Calculated properties

| compound | functional | remark | reaction energy (each species adsorbed separately) [eV] |
|---|---|---|---|
| TiCl4_ad → TiCl3_ad + Cl_ad on Al-terminated γ-TiAl (110) | optB88-vdW//rev-vdW-DF2 | this method puts whole depositions too far uphill | 0.48 |
| reaction AlCl3* + ScI3* → AlCl3I* + ScI2* on the Al/Sc-terminated Al3Sc(111) surface | rev-vdW-DF2 | this method puts whole depositions too far uphill | 1.31 |